Simulation summary

HSE06 on r²SCAN+rVV10 geometries run on planar-constrained hexagonal h-AlN with 16.7% of the cations replaced by Mg and 16.7% by Zr, in-plane cell vectors of the wurtzite phase's (0001) plane scaled by +2% biaxial strain, one special quasi-random Al₃₂Mg₈Zr₈N₄₈ cell (remark: not checked against measurements) finished: relative energy (wurtzite film = 0) = 136.0 meV per formula unit